| compound | symmetry | case | lab value | theory | remark | result |
|---|---|---|---|---|---|---|
| AlAsS | No. 198 | - | - | r2SCAN+rVV10 | - | shear modulus 61 GPa; Young's modulus 148 GPa |
| Ga6In3ScO12N2 | No. 156 | temperature: 300 | - | DFT (r2SCAN) | - | lattice thermal conductivity along c at 300 K by the Boltzmann equation in r2SCAN 11.32 W/(m K) |
| HfGeBr4Cl2 | P1 | (001) surface | - | DFT (r2SCAN) | - | surface energy 0.02 J/m² |
| Zr3SeS5 | No. 157 | - | - | DFT (r2SCAN) | - | electronic permittivity by r2SCAN 8.49 |
| K4Pd2TeSe2S | Pmm2 | (001) surface | - | r2SCAN+rVV10 | may be polar | surface energy 0.53 J/m² |
| Cd4Te3Se | No. 25 | - | - | r2SCAN+rVV10 | - | net moment 0.00 μB per atom |
| GaCuSi2As4(102) | No. 82 | - | - | DFT (r2SCAN) | may be polar | surface energy 0.81 J/m² |
| CoLiO2 | No. 227 | - | - | DD-r2SCANH | - | excess of the least direct gap over the band gap by DD-r2SCANH 0.00 eV |
| FeZn3Cu5S9 | No. 157 | - | - | DFT (r2SCAN) | - | shear modulus 25 GPa; Young's modulus 69 GPa |
| CuAg2Cs3Si3Te9 | No. 198 | temperature: 300 | - | Boltzmann equation in PET-MAD, on a structure that the potential relaxed and DFT didn't | - | mean lattice thermal conductivity at 300 K by the Boltzmann equation in a learned potential 0.16 W/(m K); lattice thermal conductivity in its best direction at 300 K by the Boltzmann equation in a learned potential 0.16 W/(m K); lattice thermal conductivity in its worst direction at 300 K by the Boltzmann equation in a learned potential 0.16 W/(m K); ratio of the best direction's lattice thermal conductivity to the worst's at 300 K by the Boltzmann equation in a learned potential 1.00; mean lattice thermal conductivity with one isotope of each element at 300 K by the Boltzmann equation in a learned potential 0.16 W/(m K); mean width of the phonons, as a share of their frequency, at 300 K by the Boltzmann equation in a learned potential 7.23 % |
| ScCs3Si2O6F2 | No. 164 | - | - | hybrid DFT (HSE06) | - | calculated band gap 5.98 eV |
| Ca3CN3 | P3m1 | - | - | a learned potential, on a structure that the potential relaxed and DFT didn't | - | volume by a learned potential, on a structure that it relaxed and DFT didn't 18.75 Å³ per atom; formation energy by a learned potential, on a structure that it relaxed and DFT didn't -0.771 eV per atom; energy above rivals by a learned potential, on a structure that it relaxed and DFT didn't 102 meV per atom |
| Al2S3 | R-3c | - | Al2S3 (P61): formation enthalpy -724 kJ/mol (single crystal, 298 K) | DFT (r2SCAN) | - | energy of formation -1.21 eV per atom |
| Nb4Sc3C3N4 | No. 166 | spin-orbit: if heavy | - | anisotropic Eliashberg theory in r2SCAN | - | superconducting temperature by anisotropic Eliashberg theory in r2SCAN, with any correction for spin-orbit coupling 14.3 K |
| TaP(001) | No. 109 | - | - | DFT (r2SCAN) | - | surface energy 2.65 J/m² |
| Nb3CsO8 | No. 11 | - | - | hybrid DFT (HSE06) | - | energy of formation -2.67 eV per atom |
| BiTlSe2 | No. 227 | - | - | r2SCAN+rVV10 | - | shear modulus 24 GPa; Young's modulus 61 GPa |
| Se8S | No. 13 | temperature: 300 | - | Boltzmann equation in r2SCAN+rVV10 | - | mean lattice thermal conductivity at 300 K by the Boltzmann equation in r2SCAN 0.95 W/(m K); lattice thermal conductivity in its worst direction at 300 K by the Boltzmann equation in r2SCAN 0.39 W/(m K); ratio of the best direction's lattice thermal conductivity to the worst's at 300 K by the Boltzmann equation in r2SCAN 4.98; mean width of the phonons, as a share of their frequency, at 300 K by the Boltzmann equation in r2SCAN 5.15 %; share of the lattice thermal conductivity that is tunnelling between modes at 300 K by the Boltzmann equation in r2SCAN 19.04 % |
| In2Sb2Te3 | No. 166 | - | - | rev-vdW-DF2 | - | energy of formation -0.19 eV per atom |
| Ni2MgGe | No. 225 | - | - | DFT (r2SCAN) | - | volume 12.4 Å³ per atom |
| MgGa(CN2)N | P3m1 | - | - | r2SCANh, of the electrons alone, at long wavelengths | - | birefringence 0.172; refractive index 1.940 |
| ScTbSe2 | No. 166 | - | - | DFT (r2SCAN) | - | energy of formation -1.91 eV per atom |
| HfNbWO10As | No. 3 | - | - | r2SCAN+rVV10 | - | energy of formation -2.47 eV per atom |
| Sc2PdAu3 | P4mm | - | - | r2SCAN, for the best-conducting or the mean polarisation | above a zero of ε1 at 1.44 eV that is too damped to count | energy of the lowest plasmon for the best-conducting or the mean polarisation 11.28 eV |